{"formula": "Mg3MnO4", "sg": "Pmmm", "xc": "r2SCAN+U", "phonon cutoff frequency [cm⁻¹]": 675, "maximum ω_LO(Γ) [cm⁻¹]": 665, "⟨ω_ph⟩ [cm⁻¹]": 361, "first-moment Debye temperature [K]": 693, "width of the widest forbidden frequency range between phonon bands [cm⁻¹]": 0, "vibrational zero-point energy [meV/atom]": 67.2}
{"formula": "RbPt2Se3", "sg": "R-3m", "case": "holes", "xc": "r2SCAN + SOC", "remark": "The undoped crystal's own electrons and holes change the coefficient by 10 μV/K or more up to 10¹⁹ per cm³ at 900 K, and the second set's often at heavier doping and lower temperature too. Those values, of which some even have their sign reversed, hang on the gap, and on giving electrons and holes the same relaxation time. r2SCAN usually makes a gap too narrow. HSE06 gives these bands a gap of 1.53 eV", "maximum power factor per unit relaxation time (PF/τ) at room temperature [×10¹⁰ W/(m K² s)]": 12, "maximum power factor per unit relaxation time (PF/τ) at 600 K [×10¹⁰ W/(m K² s)]": 20, "maximum power factor per unit relaxation time (PF/τ) at 900 K [×10¹⁰ W/(m K² s)]": 26}
{"formula": "Ag3S4V", "sg": "Pmn21", "xc": "HSE06 + SOC", "intrinsic a-axis thermopower at 900 K [μV K⁻¹]": 701, "Seebeck coefficient S_b of the undoped material at 900 K [μV K⁻¹]": 539, "intrinsic Seebeck coefficient along the c axis at 900 K [μV K⁻¹]": 21}
{"formula": "NaLa2IrO6", "sg": "P21/c", "xc": "DFT (r2SCAN)", "square root of the per-axis mean-square displacement (MSD) of Na at 0 K [angstrom]": 0.056, "square root of the per-axis mean-square displacement (MSD) of La at 0 K [angstrom]": 0.035, "square root of the per-axis mean-square displacement (MSD) of Ir at 0 K [angstrom]": 0.027, "square root of the per-axis mean-square displacement (MSD) of O at 0 K [angstrom]": 0.059}
{"formula": "CrIrO6Sn", "sg": "P42nm", "case": "T = 600 K", "xc": "r2SCAN+U", "cutoff frequency for 50% of the phonon heat transport [cm⁻¹]": 80, "cutoff frequency for 90% of the phonon heat transport [cm⁻¹]": 168}
{"formula": "CuGaTe2", "sg": "P3m1", "case": "valence-band holes", "xc": "r2SCAN + SOC", "remark": "The undoped crystal's own electrons and holes change the coefficient by 10 μV/K or more up to 10²⁰ per cm³ at 300 K, up to 10²¹ at 600 K and up to 10²¹ at 900 K, and the second set's often at heavier doping and lower temperature too. Those values, of which some even have their sign reversed, hang on the overlap, and on giving electrons and holes the same relaxation time. r2SCAN can close a real gap", "S at carrier concentration 1e+18 cm⁻³ and T = 900 K [μV K⁻¹]": -80, "S at carrier concentration 1e+19 cm⁻³ and T = 900 K [μV K⁻¹]": -79, "S at carrier concentration 1e+20 cm⁻³ and T = 900 K [μV K⁻¹]": -69, "S at carrier concentration 1e+21 cm⁻³ and T = 900 K [μV K⁻¹]": 48}
{"formula": "As2O8ScY", "sg": "I-4m2", "case": "valence-band holes", "xc": "HSE06 + SOC", "maximum power factor per unit relaxation time (PF/τ) at room temperature [×10¹⁰ W/(m K² s)]": 24, "maximum power factor per unit relaxation time (PF/τ) at 600 K [×10¹⁰ W/(m K² s)]": 49, "maximum power factor per unit relaxation time (PF/τ) at 900 K [×10¹⁰ W/(m K² s)]": 59}
{"formula": "Bi2GeS4", "sg": "Pnma", "xc": "r2SCAN+rVV10", "remark": "without LO-TO splitting", "top zone-centre optical mode [cm⁻¹]": 315}
{"formula": "CaBiO3", "sg": "R3", "case": "at 300 K", "xc": "DFT (r2SCAN)", "frequency at 50% cumulative lattice thermal conductivity for 100 nm grains [cm⁻¹]": 51, "frequency at 90% cumulative lattice thermal conductivity for 100 nm grains [cm⁻¹]": 195}
{"formula": "La2NaO6Ta", "sg": "P21/c", "xc": "DFT (r2SCAN)", "percent a-axis strain at 1% volumetric strain": 0.25, "axial strain ε_b (%) at a volume strain of 1%": 0.31, "% change in c per 1% change in cell volume": 0.37}
{"formula": "TiW7", "sg": "Im-3m", "xc": "DFT (r2SCAN)", "volumetric expansion from zero-point vibrations relative to the static lattice [% of volume]": 0.19, "equilibrium volume at room temperature [Å3/atom]": 15.89, "theoretical density at a temperature of 300 K [g cm⁻³]": 17.43, "B_static [GPa]": 291, "bulk modulus K at T = 0 K [GPa]": 289, "bulk modulus K at room temperature [GPa]": 286}
{"formula": "Pd7Se4", "sg": "P21212", "case": "T = 300 K", "xc": "DFT (r2SCAN)", "percentage ratio of third-order to harmonic forces under classical thermal sampling": 23, "four-phonon percentage of the total scattering rate of heat-carrying phonons": 9, "wave-like tunneling share of κ_L in percent": 25}
{"formula": "Cs2NaTbCl6", "sg": "Fm-3m", "xc": "r2SCAN and r2SCAN+rVV10", "high-frequency dielectric constant ε_∞": 2.70, "ionic permittivity": 4.79, "index of refraction": 1.64, "refractive index anisotropy (Δn)": 0.000, "sub-bandgap reflectance": 0.059, "electronic part of the polarisability (α_el) [Å³ per formula unit]": 26.2}
{"formula": "CuF6MgRh", "sg": "P42nm", "xc": "DFT (r2SCAN)", "total (electronic + ionic) dielectric constant": 14.2}
{"formula": "FeOF", "sg": "Pmn21", "xc": "r2SCAN+U", "u_rms(F) along a at 298 K [angstrom]": 0.091, "rms displacement of F along the b axis at 298 K [angstrom]": 0.089, "rms thermal displacement of F atoms parallel to c at 298 K [angstrom]": 0.101}
{"formula": "κ-Al2O3", "case": "T = 300 K", "xc": "DFT (r2SCAN)", "frequency at 50% cumulative lattice thermal conductivity for 100 nm grains [cm⁻¹]": 128, "frequency at 90% cumulative lattice thermal conductivity for 100 nm grains [cm⁻¹]": 361}